We ran vdW-DF on the (101̄0) surface of Sc₂Rh₄ZnSn [R3̄m] (slab thickness = 6.4 Å) and found that its work function is 3.57 eV.
We ran HSEsol on the (101) surface of Sc₄ZrRu₅ [P4/mmm] (slab thickness = 12.5 Å) and found that its work function is 3.52 eV.
When the (112̄0) surface of YInSn [P3m1] (slab thickness = 9.1 Å) is calculated with vdW-DF-cx, the work function is 3.58 eV.
When the (112̄0) surface of WRuB₄ [P6̄m2] (slab thickness = 4.4 Å) is calculated with DFT (r2SCAN), the work function is 4.81 eV.
We ran r2SCAN-L on the (101) surface of Ta₃Nb₂Au [P4/mmm] (slab thickness = 12.6 Å) and found that its work function is 3.58 eV.
We ran r2SCAN+rVV10 on the (11-20) surface of IrCo2Ni [P-6m2] (6.5 Å film) and found that its work function is 4.58 eV.
We ran WC on the (110) surface of FeAuSb₄ [P2/m] (slab thickness = 12.5 Å) (remark: doubtful) and found that its work function is 4.64 eV.
We ran SCAN+rVV10 on the (110) surface of HfZrAuAg [P4mm] (7.3 Å film) and found that its work function is 4.38 eV.
We ran DFT (LDA) on Zn at the Ga position (ZnGa) in a sheet of BiSb₂GaSe₆ (1 out of 4) (remark: doubtful) and found that its work function is 5.50 eV.
We ran DFT (LDA) on the (101̄0) surface of Sc₂PdGa₃ [P6₃/mmc] (slab thickness = 13.7 Å) and found that its work function is 3.34 eV.
We ran WC on the (010) surface of Rh5Cu [C2/m] (7.5 Å film) and found that its work function is 4.99 eV.
We ran DFT-PBEsol on the (010) surface of Y3Ru2Ge4 [C2/m] (8.6 Å film) and found that its work function is 3.92 eV.
When the (110) surface of AgCu3 [Imma] (7.9 Å film) is calculated with r2SCAN+D3(BJ)-ATM+SOC, the work function is 4.34 eV.
We ran DFT-PBEsol on the (110) surface of TaW₅Mo₄ [P4/mmm] (slab thickness = 8.9 Å) and found that its work function is 4.79 eV.
When a thin film exposing the (110) face of Sr₃Pd₂Ge₄ (thickness t ≈ 8 Å (ordered-cell indices), Pt substitution at the outermost Pd sites) is calculated with optB88-vdW, the work function is 3.66 eV.
We ran DFT-PBEsol on the (001) surface of Ba₂Sr₆Ca [C2/m] (slab thickness = 11.9 Å) and found that its work function is 2.33 eV.